[PET-OMAD-S (machine-learned potential)] Al₂B₅N₄P₃ (Imm2): elastic Debye temperature θD = 904.1 K
[PET-MAD-S 1.6 (machine-learned potential)] TaW7 (C2/m): elastic Debye temperature θD = 328.0 K